Ga5AlAs3Sb3 (R3), Pb substituting for Ga (site 3 of 3), 1 in 10; PET-OMat-S (machine-learned potential); substitution energy: 1.16 eV
trigonal HfZrTiN<sub>3</sub> (hafnium zirconium titanium nitride) (P3m1), F dopant on a N site (next to 3 Ti and 3 Zr), site fraction 1/12; GGA-PBEsol; substitution energy: 0.23 eV
rock-salt SnTe (Fm-3m), Ga substituting for Sn, 1 in 16; r²SCAN (remark: doubtful); substitution energy: -0.21 eV
rhombohedral sodium lanthanum oxide (R-3m), Hg dopant on a Na site, site fraction 1/7; PET-OMat-S+D3(BJ) (machine-learned potential); substitution energy: 3.02 eV
zinc blende ZnO, Au dopant on a Zn site, site fraction 1/16; PET-OMat-S+D3(BJ) (machine-learned potential); substitution energy: 4.48 eV
α-Ta2C (P-3m1), W substituting for Ta, 1 in 18; PET-OMAD-S (machine-learned potential); substitution energy: 0.79 eV
rhombohedral Al<sub>4</sub>P<sub>2</sub>AsSb (R3m), Te dopant on a Sb site, site fraction 1/4; GGA-PBE; substitution energy: 0.13 eV
tetragonal NaLiGaH<sub>2</sub> (sodium lithium gallium hydride) (I4mm), Zn dopant on a Ga site, site fraction 1/5; GGA-PBE; substitution energy: 0.23 eV
monoclinic Mg<sub>2</sub>Zn<sub>3</sub>O<sub>5</sub> (magnesium zinc oxide) (Cm), Al dopant on a Zn site (site 3 of 3), site fraction 1/9; MACE-MPA-0 (machine-learned potential); substitution energy: -2.76 eV
nickel dibromide, Te dopant on a Br site in a sheet, site fraction 1/24; r2SCAN+rVV10; substitution energy: 2.31 eV
rhombohedral MgCdSnSiO<sub>6</sub> (R3), Cu dopant on a Mg site, site fraction 1/4; MACE-MPA-0 (machine-learned potential); substitution energy: 5.05 eV
tetragonal HfTiC<sub>2</sub> (hafnium titanium carbide) (P4/mmm), W dopant on a Ti site, site fraction 1/8; GGA-PBEsol; substitution energy: 1.08 eV
monoclinic TiPt<sub>3</sub>Si<sub>4</sub> (titanium platinum silicide) (Pm), As dopant on a Si site (site 1 of 4), site fraction 1/16; SevenNet-l3i5 (machine-learned potential); substitution energy: 0.09 eV
Cd5ZnS5Se (P2), As substituting for S (site 2 of 3), 1 in 10; SevenNet-l3i5 (machine-learned potential); substitution energy: 1.72 eV
tetragonal KCuH<sub>3</sub> (potassium copper hydride) (I4/mcm), Rb dopant on a K site, site fraction 1/8; PET-OMat-S (machine-learned potential); substitution energy: 0.18 eV
AgCu2Sn (P-6m2), In substituting for Sn, 1 in 8; DFT-LDA (remark: doubtful: it includes the strain energy of another functional's geometry); substitution energy: -0.03 eV